DFT results

1. Zn3SSeTe (#44): DFT-PBEsol formation energy -0.6 eV/atom
2. AgIBr2(100) surface (#12), 3.7 Å film: PBEsol+D3(BJ) electron affinity 4.7 eV
3. CuLi5O4 (#2): DFT-PBEsol lowest optical phonon at the zone centre (negative if imaginary) 164.7 cm⁻¹
4. WCo2Pt (I-4m2), (100) surface, 7.3 Å film: EAM (force field) surface energy 2.3 J/m2
5. Ga3Rh4Sc (#47), neutral rhodium vacancy defect (next to 6 Ga, 6 Rh and 2 Sc), 32-atom cell, from the pure elements: DFT-PBEsol formation energy 1.8 eV
6. PtTe(101) surface (#131), 3.4 Å film: r2SCAN+SOC work function 5.7 eV
7. RhIr3(100) surface (#139), 7.6 Å film: BEEF-vdW density of states within about 0.2 eV of the Fermi level 1.609 states/eV per atom
8. MnMg6O8 (#225), neutral oxygen vacancy defect (6-fold site), 30-atom cell: DFT-HSE06 theoretical widest gap near the Fermi level 2.560 eV, theoretical gap between filled and empty levels 0.714 eV, net spin moment of the cell 6 μB, largest spin moment on one atom 2.750 μB
9. Ba2Cu2O3 (P-1): DFT-HSE06 volume 21 Å³/atom
10. Zn2HfO4 (C2/m): MS-B86bl mean electron effective mass 0.34 m_e
11. MgPt2Al (I4/mmm), (100) surface, 8.2 Å film: PET-OMat-S (machine-learned potential) surface energy 1.3 J/m2
12. Ca2BN2F(001) surface (#62), 5.0 Å film: HISS theoretical smallest direct gap 2.463 eV
13. Co2RhMo(11-20) surface (#156), 8.0 Å film: DFT-HSE06 theoretical band gap 0.0 eV
14. Sc2InS4 (I41/amd), neutral In vacancy, 28-atom cell, from the pure elements: PET-MAD-S 1.6 (machine-learned potential) formation energy -0.6 eV
15. RhMg2(110) surface (#63), 12.4 Å film: WC (remark: doubtful: it includes the strain energy of another functional's geometry) surface energy 1.6 J/m2
16. Ni5PdPt4(110) surface (#123), 7.6 Å film: DFT-PBEsol theoretical band gap 0.0 eV